Relaxed structures from a DFT study of Nb on Si's site at the perfect screw dislocation in SiC (F-43m)

They can include metastable forms and reference structures, such as a clean host or a free molecule. Learned potentials proposed many of the starting structures, and made any amorphous part.

The defect in the dipole's cell (C288NbSi287, net moment 1 μB), relaxed in r2SCAN:
576
Lattice="16.3671 -15.1168 1.5399 15.8743 15.1168 -1.5401 0 0 12.3218" pbc="T T T"
Si 23.152 7.871 -0.742
C 10.641 7.188 -0.569
C 21.359 7.276 -0.583
Si 10.643 5.304 -0.52
Si 12.423 7.829 -0.461
Si 19.551 10.425 -0.454
C 14.236 4.707 -0.382
C 19.58 4.76 -0.434
Si 16.011 5.356 -0.375
C 16.001 7.243 -0.406
Si 17.78 7.89 -0.434
C 12.421 9.714 -0.43
C 17.771 9.779 -0.392
Si 14.195 10.364 -0.359
Si 14.263 2.82 -0.274
C 14.18 12.249 -0.245
Si 15.94 12.909 -0.215
C 10.922 -0.393 0.045
Si 31.339 0.304 0.03
Si 23.089 0.404 -0.039
C 15.881 14.795 -0.018
Si 4.423 0.368 0.07
Si 10.875 -2.281 0.293
Si 21.477 -2.173 0.308
C 4.375 2.248 0.298
Si 27.687 2.778 0.334
C 25.905 2.113 0.428
C 9.126 -2.991 0.523
Si 6.148 2.869 0.501
C 23.388 -5.36 0.643
Si 9.093 -4.819 0.602
C 6.144 4.755 0.578
Si 24.062 5.345 0.702
C 24.064 7.232 0.744
C 7.283 -5.362 0.845
Si 7.938 5.341 0.81
C 7.942 7.231 0.762
Si 25.18 -4.778 0.885
C 25.202 -2.887 0.863
C 22.26 4.78 0.928
Si 9.738 7.831 0.926
Si 22.257 2.919 1.004
Si 20.463 7.907 0.993
C 20.46 9.798 1.04
Si 5.423 -2.136 1.147
C 8.27 -0.462 1.12
C 9.805 2.144 1.071
C 11.553 4.683 1.065
Si 13.332 5.326 1.133
Si 18.685 5.382 1.115
C 13.323 7.213 1.097
C 18.68 7.27 1.089
Si 15.101 7.86 1.134
Si 11.52 10.345 1.096
C 3.652 -2.8 1.206
Si 26.959 -2.261 1.22
C 20.492 2.25 1.215
Si 11.576 2.795 1.175
C 16.91 4.735 1.175
C 15.092 9.746 1.173
Si 16.867 10.397 1.175
C 15.165 2.193 1.304
Si 16.931 2.848 1.281
C 16.841 12.283 1.29
Si 20.483 0.36 1.449
C 26.82 -0.387 1.495
C 18.747 -0.295 1.527
Si 9.947 0.266 1.459
Si 15.223 0.306 1.506
C 13.472 -0.352 1.552
C 5.319 -0.256 1.578
Si 1.753 0.339 1.554
Si 28.646 0.275 1.569
Si 13.514 -2.238 1.741
C 15.41 -12.926 1.755
Si 17.176 -12.27 1.775
C 11.752 -2.89 1.849
C 17.068 -2.838 1.754
Si 18.828 -2.181 1.755
C 28.6 2.16 1.821
Si 3.477 2.875 1.84
C 17.152 -10.385 1.878
Si 13.574 -9.797 1.919
Si 18.927 -9.74 1.937
Si 15.342 -7.261 1.916
C 15.328 -5.374 1.877
Si 17.102 -4.725 1.871
C 22.319 -2.843 1.915
C 11.791 -10.445 1.988
C 13.563 -7.909 1.955
C 18.916 -7.857 1.96
C 20.679 -5.344 1.998
Si 11.761 -4.774 1.956
Si 8.18 -2.249 2.01
Si 9.983 -7.287 2.124
Si 20.696 -7.222 2.053
C 9.983 -5.408 2.122
Si 22.464 -4.708 2.107
Si 6.999 0.445 2.106
C 7.054 2.309 2.094
Si 24.989 2.807 2.11
C 24.98 4.697 2.17
Si 23.155 7.879 2.338
Si 6.377 -4.696 2.448
C 8.859 4.699 2.423
C 26.106 -5.404 2.464
C 6.386 -2.794 2.542
Nb 24.221 -2.178 2.532
C 23.179 2.309 2.501
Si 8.86 2.806 2.49
Si 21.363 5.392 2.509
C 10.639 7.206 2.511
C 21.363 7.276 2.499
Si 23.124 0.446 2.575
C 19.584 4.76 2.647
Si 10.646 5.316 2.559
Si 12.422 7.838 2.618
Si 17.778 7.888 2.646
Si 19.549 10.42 2.625
C 27.885 -2.884 2.749
C 14.232 4.702 2.698
Si 16.009 5.353 2.705
C 16 7.24 2.674
C 12.416 9.725 2.65
C 17.77 9.775 2.687
Si 14.192 10.37 2.722
Si 2.731 -2.176 2.812
C 12.481 2.159 2.778
C 17.832 2.224 2.841
Si 14.256 2.814 2.807
Si 19.597 2.875 2.754
C 14.172 12.258 2.838
Si 29.648 -2.236 2.852
Si 15.936 12.912 2.868
C 21.422 -0.254 3.016
Si 12.533 0.278 3.041
Si 17.872 0.337 3.037
C 10.73 -0.376 3.13
C 2.632 -0.293 3.061
C 16.125 -0.322 3.073
C 29.595 -0.35 3.051
Si 31.348 0.308 3.09
Si 4.367 0.36 3.143
C 15.871 14.799 3.066
Si 26.066 0.297 3.195
C 18.078 -12.892 3.292
Si 14.502 -12.304 3.328
C 14.414 -2.867 3.297
Si 16.175 -2.208 3.263
C 14.477 -10.414 3.435
Si 16.254 -9.764 3.427
C 18.006 -5.342 3.439
Si 14.435 -4.752 3.41
C 19.737 -2.808 3.368
Si 10.832 -2.252 3.373
Si 21.491 -2.14 3.386
C 4.374 2.251 3.378
Si 27.709 2.81 3.427
C 19.829 -10.358 3.485
C 16.242 -7.877 3.458
Si 12.669 -7.285 3.513
Si 18.02 -7.231 3.483
C 12.663 -5.401 3.481
Si 19.785 -4.703 3.493
C 25.944 2.176 3.535
Si 10.895 -9.806 3.575
Si 21.609 -9.725 3.622
C 10.889 -7.924 3.619
C 21.608 -7.843 3.627
C 9.045 -2.82 3.599
Si 6.138 2.925 3.591
C 23.403 -5.347 3.723
Si 9.064 -4.743 3.68
C 24.397 -0.335 3.678
C 6.14 4.786 3.665
Si 23.4 -7.239 3.784
Si 24.06 5.342 3.782
C 7.945 7.238 3.844
C 24.063 7.23 3.821
C 7.279 -5.346 3.926
Si 7.942 5.35 3.891
Si 25.219 -4.793 3.982
C 22.266 4.755 4.015
Si 9.74 7.831 4.022
C 25.34 -2.965 4.143
Si 22.271 2.87 4.103
C 11.547 4.673 4.143
Si 20.459 7.905 4.073
C 20.453 9.79 4.121
Si 5.424 -2.158 4.225
C 9.786 2.117 4.173
Si 13.329 5.322 4.212
Si 18.684 5.381 4.195
C 13.322 7.211 4.174
C 18.678 7.267 4.169
Si 15.101 7.859 4.213
Si 11.524 10.344 4.19
C 3.651 -2.81 4.285
Si 27.044 -2.258 4.332
C 20.497 2.248 4.298
Si 11.566 2.78 4.261
C 16.909 4.735 4.254
C 15.093 9.747 4.251
Si 16.869 10.399 4.254
C 15.164 2.192 4.381
Si 16.93 2.848 4.359
C 16.844 12.287 4.368
Si 20.539 0.369 4.53
C 13.47 -0.355 4.6
C 27.058 -0.37 4.588
C 5.26 -0.29 4.635
C 18.778 -0.287 4.608
Si 1.753 0.34 4.645
Si 15.219 0.305 4.567
Si 6.98 0.418 4.621
Si 9.9 0.241 4.716
Si 28.75 0.291 4.651
C 15.414 -12.922 4.832
C 17.078 -2.831 4.841
Si 13.511 -2.24 4.81
Si 17.18 -12.267 4.853
C 11.748 -2.895 4.906
Si 18.842 -2.171 4.853
C 28.63 2.175 4.903
Si 3.477 2.877 4.923
C 17.157 -10.38 4.958
Si 13.582 -9.784 5.003
Si 18.933 -9.734 5.017
C 13.57 -7.899 5.038
C 18.925 -7.847 5.04
Si 15.347 -7.254 4.999
C 15.334 -5.368 4.96
Si 11.76 -4.777 5.024
Si 17.109 -4.719 4.955
C 11.806 -10.422 5.073
Si 20.709 -7.211 5.132
C 20.702 -5.321 5.077
C 22.514 -2.804 5.053
Si 9.982 -7.288 5.187
C 9.981 -5.409 5.171
Si 22.494 -4.7 5.192
C 7.043 2.241 5.152
Si 24.968 2.808 5.199
Si 8.173 -2.301 5.266
C 24.41 -0.431 5.28
C 24.972 4.7 5.255
Si 23.153 7.871 5.419
Si 6.367 -4.709 5.536
Si 24.33 -2.276 5.511
C 8.85 4.691 5.502
C 26.11 -5.407 5.576
C 6.367 -2.822 5.644
C 8.263 -0.471 5.605
C 23.168 2.25 5.617
Si 8.84 2.798 5.568
Si 10.644 5.304 5.639
Si 21.36 5.397 5.581
C 10.644 7.187 5.589
C 21.36 7.275 5.576
C 19.582 4.759 5.727
Si 12.425 7.829 5.699
Si 17.78 7.891 5.726
C 12.424 9.714 5.732
Si 19.551 10.425 5.706
Si 19.596 2.875 5.833
C 14.236 4.707 5.778
Si 16.011 5.356 5.785
C 16.002 7.243 5.754
C 17.771 9.779 5.768
Si 14.197 10.365 5.804
C 27.905 -2.889 5.869
Si 2.736 -2.17 5.891
C 12.499 2.162 5.859
C 17.828 2.225 5.92
Si 14.263 2.82 5.886
C 14.186 12.251 5.923
Si 15.944 12.91 5.95
Si 29.656 -2.235 5.954
C 2.662 -0.285 6.146
C 16.11 -0.32 6.149
C 21.383 -0.286 6.119
Si 12.616 0.278 6.118
Si 17.867 0.339 6.108
Si 26.043 0.263 6.092
C 15.885 14.796 6.144
C 10.922 -0.393 6.205
C 29.604 -0.348 6.165
Si 31.351 0.31 6.191
Si 4.424 0.369 6.231
Si 23.094 0.44 6.202
Si 16.17 -2.206 6.342
C 18.077 -12.889 6.374
Si 14.517 -12.29 6.411
C 14.405 -2.861 6.376
C 19.776 -2.808 6.447
C 14.487 -10.405 6.516
Si 16.261 -9.758 6.508
C 16.249 -7.872 6.538
C 18.016 -5.339 6.519
Si 14.432 -4.748 6.49
Si 10.874 -2.281 6.453
Si 21.552 -2.15 6.489
C 4.375 2.25 6.458
Si 27.696 2.792 6.5
C 19.83 -10.354 6.567
Si 12.666 -7.279 6.594
Si 18.027 -7.226 6.564
C 12.656 -5.393 6.562
Si 19.797 -4.695 6.575
C 25.916 2.134 6.599
Si 10.89 -9.799 6.656
Si 21.609 -9.716 6.713
C 10.881 -7.909 6.701
C 21.61 -7.834 6.712
C 9.126 -2.991 6.684
Si 6.148 2.87 6.661
C 6.144 4.756 6.738
C 23.403 -5.338 6.811
Si 9.093 -4.818 6.763
Si 23.404 -7.233 6.867
Si 24.063 5.351 6.865
C 7.943 7.229 6.922
C 24.064 7.236 6.906
C 7.283 -5.362 7.005
Si 7.938 5.34 6.969
Si 25.193 -4.743 7.067
C 22.259 4.791 7.092
Si 9.74 7.824 7.084
C 25.181 -2.823 7.164
C 9.805 2.143 7.231
Si 22.258 2.934 7.174
C 11.554 4.68 7.224
C 18.68 7.27 7.249
Si 20.463 7.907 7.154
C 20.46 9.798 7.2
Si 5.422 -2.136 7.308
C 8.27 -0.462 7.28
Si 11.576 2.793 7.335
C 16.909 4.736 7.335
Si 13.332 5.325 7.293
Si 18.685 5.383 7.275
C 13.324 7.211 7.257
Si 15.102 7.859 7.295
C 15.093 9.745 7.335
Si 11.522 10.339 7.257
Si 16.867 10.396 7.336
C 3.651 -2.8 7.367
Si 26.969 -2.251 7.392
C 20.494 2.251 7.378
Si 16.93 2.849 7.441
C 15.164 2.193 7.464
C 16.843 12.283 7.453
Si 9.947 0.266 7.619
Si 20.483 0.359 7.612
C 13.471 -0.351 7.712
C 26.868 -0.373 7.654
C 5.318 -0.256 7.739
C 18.748 -0.293 7.688
Si 1.756 0.34 7.716
Si 15.222 0.307 7.666
Si 28.666 0.283 7.727
C 15.417 -12.919 7.916
Si 17.182 -12.264 7.936
C 17.08 -2.833 7.914
Si 13.513 -2.236 7.901
Si 18.848 -2.176 7.925
C 17.158 -10.378 8.039
C 15.334 -5.37 8.037
Si 17.109 -4.72 8.032
C 11.751 -2.889 8.009
C 28.608 2.165 7.983
Si 3.477 2.875 8.001
C 11.797 -10.434 8.15
Si 13.579 -9.79 8.081
Si 18.933 -9.732 8.098
C 13.568 -7.903 8.116
C 18.927 -7.845 8.121
Si 15.346 -7.256 8.077
Si 11.761 -4.772 8.117
Si 20.709 -7.206 8.215
C 20.705 -5.315 8.162
C 22.505 -2.787 8.18
Si 8.18 -2.249 8.17
Si 9.984 -7.284 8.286
C 9.984 -5.406 8.283
Si 22.497 -4.692 8.287
Si 6.998 0.445 8.266
C 7.053 2.308 8.254
Si 24.982 2.812 8.276
C 24.98 4.701 8.334
Si 23.155 7.88 8.5
C 26.111 -5.415 8.623
Si 6.377 -4.695 8.609
C 8.859 4.695 8.584
C 6.385 -2.794 8.702
Si 24.301 -2.249 8.73
Si 23.106 0.458 8.667
C 23.174 2.323 8.678
Si 8.859 2.804 8.65
Si 10.647 5.31 8.718
Si 21.361 5.397 8.673
C 10.64 7.197 8.669
C 21.362 7.279 8.662
C 19.582 4.762 8.808
C 16 7.24 8.835
Si 12.422 7.832 8.778
Si 17.779 7.888 8.807
C 12.416 9.719 8.811
C 17.771 9.775 8.849
Si 19.55 10.419 8.786
C 27.883 -2.892 8.914
C 12.481 2.159 8.939
Si 19.595 2.877 8.915
C 14.232 4.702 8.86
Si 16.008 5.353 8.866
Si 14.191 10.366 8.883
Si 2.731 -2.176 8.974
Si 29.646 -2.238 9.016
C 17.829 2.226 9.001
Si 14.255 2.814 8.968
C 14.17 12.254 8.999
Si 15.934 12.91 9.03
C 29.598 -0.352 9.214
C 2.632 -0.293 9.224
C 16.123 -0.322 9.232
C 21.428 -0.254 9.179
Si 12.533 0.278 9.202
Si 17.869 0.339 9.197
C 15.867 14.796 9.229
C 10.73 -0.376 9.291
Si 26.07 0.267 9.314
Si 31.349 0.307 9.253
Si 4.366 0.359 9.304
Si 16.173 -2.208 9.418
C 18.079 -12.891 9.454
Si 14.507 -12.299 9.49
C 14.412 -2.867 9.454
C 19.76 -2.8 9.527
Si 10.832 -2.252 9.534
C 4.372 2.249 9.54
C 14.48 -10.411 9.596
C 19.829 -10.358 9.646
Si 16.257 -9.761 9.588
C 16.245 -7.874 9.618
Si 18.024 -7.227 9.644
C 12.663 -5.401 9.642
C 18.012 -5.339 9.599
Si 14.435 -4.752 9.569
Si 21.532 -2.138 9.578
C 24.387 -0.458 9.635
Si 27.7 2.796 9.586
Si 10.895 -9.805 9.736
Si 12.669 -7.284 9.674
Si 19.791 -4.692 9.656
C 25.928 2.145 9.693
Si 21.608 -9.727 9.783
C 10.889 -7.924 9.78
C 21.606 -7.846 9.789
Si 9.064 -4.743 9.841
C 9.044 -2.82 9.76
Si 6.137 2.922 9.752
C 6.138 4.781 9.826
Si 23.398 -7.249 9.946
C 23.402 -5.365 9.891
Si 24.057 5.342 9.944
C 7.942 7.227 10.005
C 24.062 7.23 9.983
C 7.279 -5.344 10.087
Si 25.215 -4.826 10.136
Si 7.941 5.342 10.052
C 25.245 -2.997 10.198
C 22.261 4.759 10.18
Si 9.739 7.816 10.178
Si 20.458 7.906 10.236
C 9.785 2.117 10.335
Si 22.266 2.874 10.261
C 11.547 4.673 10.306
C 13.322 7.209 10.336
C 18.677 7.268 10.331
C 20.453 9.791 10.283
Si 11.517 10.332 10.347
C 3.652 -2.81 10.446
Si 5.424 -2.158 10.387
Si 11.566 2.78 10.423
C 16.908 4.735 10.416
Si 13.329 5.321 10.374
Si 18.683 5.382 10.356
Si 15.101 7.858 10.375
C 15.093 9.745 10.413
Si 16.868 10.397 10.415
Si 26.995 -2.287 10.464
C 15.163 2.192 10.542
C 20.492 2.252 10.458
Si 16.929 2.849 10.52
C 16.844 12.285 10.529
C 27.039 -0.397 10.729
Si 15.218 0.305 10.728
Si 20.534 0.371 10.684
C 13.469 -0.355 10.761
C 5.26 -0.291 10.797
C 18.773 -0.287 10.765
Si 1.75 0.338 10.808
Si 28.735 0.275 10.807
Si 6.98 0.417 10.782
Si 9.9 0.241 10.877
C 15.413 -12.924 10.993
Si 17.179 -12.269 11.014
C 17.067 -2.833 10.992
Si 13.509 -2.241 10.969
Si 18.828 -2.175 10.998
C 17.155 -10.383 11.119
C 15.33 -5.371 11.119
Si 17.103 -4.721 11.112
C 11.747 -2.896 11.066
C 28.621 2.16 11.061
Si 3.474 2.873 11.085
C 11.799 -10.433 11.233
Si 13.578 -9.79 11.163
Si 18.93 -9.738 11.178
C 13.566 -7.904 11.199
C 18.921 -7.853 11.201
Si 15.344 -7.258 11.159
C 20.691 -5.333 11.239
Si 11.759 -4.778 11.185
C 22.466 -2.825 11.23
Si 9.981 -7.289 11.348
Si 20.703 -7.219 11.294
C 9.98 -5.409 11.332
C 24.378 -0.482 11.31
C 7.043 2.24 11.313
Si 22.477 -4.715 11.355
Si 8.174 -2.301 11.428
Si 24.961 2.795 11.352
C 24.968 4.69 11.413
Si 24.278 -2.318 11.601
C 26.107 -5.43 11.723
Si 6.366 -4.709 11.698
Si 8.84 2.797 11.73
C 8.85 4.69 11.664
Si 21.358 5.397 11.744
C 6.367 -2.821 11.805
C 8.264 -0.471 11.767
C 23.163 2.231 11.77
C 27.88 -2.901 12.009
C 12.499 2.163 12.021
Si 19.592 2.876 11.992
Si 2.736 -2.171 12.053
Si 29.641 -2.243 12.106
C 17.827 2.224 12.081
Si 26.01 0.232 12.217
C 29.585 -0.357 12.327
C 2.662 -0.287 12.307
C 16.109 -0.321 12.31
C 21.371 -0.294 12.277
Si 12.616 0.278 12.28
Si 17.865 0.337 12.267
C 18.075 -12.893 12.536
C 14.402 -2.863 12.536
Si 16.165 -2.208 12.498
Si 14.51 -12.298 12.571
Si 14.429 -4.751 12.65
C 19.718 -2.818 12.584
C 14.481 -10.413 12.676
C 19.826 -10.36 12.728
Si 16.255 -9.764 12.669
C 16.241 -7.879 12.698
Si 18.018 -7.234 12.724
C 12.653 -5.396 12.723
C 18.001 -5.348 12.678
Si 19.776 -4.706 12.731
Si 10.886 -9.807 12.816
Si 12.663 -7.283 12.755
Si 21.605 -9.724 12.873
C 10.879 -7.915 12.861
C 21.602 -7.845 12.873
Si 23.395 -7.247 13.027
